DFT results

transition-state theory on ωB97M-V//r2SCAN+rVV10 predicts that the etch step (*Si)2SiCl2 + HCl(g) → (*Si)SiCl3 + *SiH (HCl breaking the Si-Si back bond; once the site has reacted with 1 HCl) on dimer-reconstructed Si(100)-(2×1) surface with each dimer atom capped by one Cl (1.18 nm² cell) (remark: r2SCAN+rVV10 missed its lab check on barriers; includes the strain of a crowded layer) has a log10 of the rate of crossing the barrier in s⁻¹ (from the gas at 1 Torr, per free site, 25 °C) of -26.3, a log10 of the rate of crossing the barrier in s⁻¹ (from the gas at 1 Torr, per free site, 250 °C) of -13.9, a log10 of the rate of crossing the barrier in s⁻¹ (from the gas at 1 Torr, per free site, 600 °C) of -7.2, a log10 of the rate constant of crossing the barrier in s⁻¹ (from the adsorbed state, 25 °C) of -20.7 and a log10 of the rate constant of crossing the barrier in s⁻¹ (from the adsorbed state, 250 °C) of -7.4.

transition-state theory on HSE06-D3(BJ)//r2SCAN+rVV10 predicts that the etch step (*O)2SiF2 + HF(g) → (*O)SiF3 + *OH (HF breaking the Si-O back bond; once the site has reacted with 1 HF) on amorphous SiO2 with 4.1 OH per nm² (at a site where one Si atom starts bonded to F at 1.57, F at 1.57, O at 1.61, O at 1.61 Å, 1.45 nm² cell) (remark: r2SCAN+rVV10 missed its lab check on barriers; one patch of a glass that a learned potential made; one site of one small amorphous model; the surface is metastable, as it has a lower form) has a log10 of the rate of crossing the barrier in s⁻¹ (from the gas at 1 Torr, per free site, 250 °C) of -6.0, a log10 of the rate of crossing the barrier in s⁻¹ (from the gas at 1 Torr, per free site, 600 °C) of -2.6, a log10 of the rate constant of crossing the barrier in s⁻¹ (from the adsorbed state, 25 °C) of -12.5, a log10 of the rate constant of crossing the barrier in s⁻¹ (from the adsorbed state, 250 °C) of -1.8 and a log10 of the rate constant of crossing the barrier in s⁻¹ (from the adsorbed state, 600 °C) of 3.9.